DFT results

Crystal  Space group  Theory  Energy of mixing ΔE_mix (reference states: VPdNi4 and VAuNi4, both in space group F-43m) [meV/atom]
V4Pd3AuNi16  P-43m  r2SCAN  -3.036